{"formula": "TaMoS2Se2", "sg": "P3m1", "case": "neutral S-on-Se antisite (next to 3 Ta), 24-atom cell", "xc": "optB88-vdW", "electronic density of states near the Fermi level (within about 0.4 eV) [states/eV per atom]": 0.355}